DFT results

Within r²SCAN ΔSCF on r²SCAN+rVV10 geometries, a surface Hf atom (bonded to 6 O, and to O of the adsorbate; 1.5 Å below the adsorbate-free surface's top heavy atom) beside the adsorbed product of the step O-H* + Hf(MeCp)2Me(OMe) → O-Hf(MeCp)2(OMe)* + CH4 on hydroxylated m-HfO2(-111) slab with 2.3 singly coordinated and 2.3 bridge-bonded OH groups per nm² of surface (coverage 0.76 per nm²) (remark: its lab check passed, but had no case like this; the product may have lower forms; less sure for a transition metal in a compound) is found to have an E_B(Hf 4f7/2) − E_B(substrate Hf 4f7/2) of 0.18 eV, an initial-state Hf 4f7/2 chemical shift referenced to the substrate signal of 0.13 eV and a relaxation contribution to the Hf 4f7/2 chemical shift with respect to the substrate peak of 0.05 eV.
Within r²SCAN ΔSCF on r²SCAN+rVV10 geometries, a Hf atom (in C9H24HfN3; bonded to 3 N, and to 2 N of the surface) of the adsorbed product of the step N-H* + Hf(NEtMe)4 → N-Hf(NEtMe)3* + HNEtMe on (101) face of alpha-cristobalite (SiO2) bearing 4.9 NH2 groups per square nanometer (coverage 0.61 per nm²) (remark: not checked against measurements; one of several forms of this termination; the surface is metastable, as it has a lower form; the product may have lower forms; less sure for a transition metal in a compound) is found to have a hafnium 4f7/2 photoemission binding-energy shift ΔE_b, referenced to Hf bound to 4 N in tetrakis(ethylmethylamino)hafnium gas of -0.51 eV, an initial-state part of the Hf 4f7/2 shift (relative to Hf bonded to 4 N in gaseous Hf(NEtMe)4) of 0.02 eV and a final-state (screening) part of the Hf 4f7/2 shift (relative to Hf bonded to 4 N in gaseous Hf(NEtMe)4) of -0.53 eV.